1. CsZnTl4 (Cmcm): RPBE (remark: +0.55 eV on another face) E_ads(CO) − E_ads(COOH) (RPBE) 0.03 eV